Ge(110) with a monolayer of H (one on each outermost Ge atom), etch step (*Ge)(*GeH)2Ge(NH2) + HF(g) → (*Ge)(*GeH)GeF(NH2) + *GeH2 (HF breaking the Ge-Ge chain bond), 1.36 nm² surface cell
functional: r2SCAN+rVV10
Ge-F distance at the transition state (a bond that the reaction forms): 2.09 Å
Ge-H distance at the transition state (a bond that the reaction forms): 1.68 Å
fluorine–hydrogen separation in the transition state for the bond that breaks: 1.38 Å
TS bond distance of the Ge–Ge bond cleaved in the reaction: 3.01 Å
lower limit on the imaginary-mode frequency ν$_i$ at the saddle point: 642 1/cm